formula  case  functional  remark  shortest S-Ti distance [Å]  shortest S-Si distance [Å]  Bader charge of the S solute [e]  expansion normal to the boundary, relative to the clean one [Å]
S-for-Si substitution at the (113) twin boundary of C54-TiSi2  2.79 solute atoms per nm², with a the shortest axis and c the longest  r2SCAN meta-GGA  the solute changed the boundary's structure  2.32  2.50  -1.35  0.00